Crystal, Space group, Theory, Field gradient Vzz (Rh) [×10²¹ V/m²], Field gradient's asymmetry (Rh), Field gradient Vzz (In) [×10²¹ V/m²], Field gradient's asymmetry (In), Quadrupole coupling size (In) [MHz], Highest NQR line (In) [MHz]
Y4RhIn, C2/c, DFT (r2SCAN), 10.4, 0.28, 9.81, 0.77, 183, 29.0